Computed values

Crystal & Symmetry & Case & Method & Work function [eV] \\
\hline
Hf$_{2}$Sb$_{3}$Te (210) & No. 58 & - & r2SCAN+rVV10 & 4.30 \\
Zr$_{3}$SiN (011) & No. 63 & - & r2SCAN+rVV10 & 3.66 \\
Hf$_{4}$N$_{3}$ (01$\bar{1}$8) & No. 166 & - & r²SCAN & 2.91 \\
Fe$_{4}$Rh$_{3}$ (10$\bar{1}$7) & No. 166 & - & r²SCAN & 4.65 \\
La$_{2}$Pt$_{3}$Si (0001) & No. 166 & - & r²SCAN & 2.28 \\
MnFeB (110) & No. 12 & - & r²SCAN & 4.81 \\
Sr$_{2}$PdAl$_{2}$ (111) & No. 15 & - & r²SCAN & 2.81 \\
V$_{4}$MoMn (102) & No. 123 & - & r²SCAN & 4.31 \\
Ti5N2 & C2/c & (11-1) surface & r²SCAN & 3.37 \\
Ni$_{2}$ZnSb (111) & No. 225 & no spin & r²SCAN & 4.81 \\
Ca$_{3}$PdN (110) & No. 221 & - & r²SCAN & 2.56 \\
Hf$_{3}$PdN (130) & No. 63 & - & r²SCAN & 3.92 \\